clean amorphous InGaZnO$_4$ surface, C atom (bonded to 3 H and Zn, and to Zn of the surface) of intact adsorbed ZnMe2, adsorption density 0.86 nm⁻²
functional: r2SCAN ΔSCF on r2SCAN+rVV10 geometries
remark: not checked against measurements; one small patch, and a learned potential made the glass; at best metastable, as a reacted form is lower
core-level C 1s binding-energy shift (relative to C bonded to 3 H and Zn in gaseous ZnMe2): 0.68 eV
initial-state part of the C 1s shift (relative to C bonded to 3 H and Zn in gaseous ZnMe2): 2.22 eV
final-state (screening) part of the C 1s shift (relative to C bonded to 3 H and Zn in gaseous ZnMe2): -1.54 eV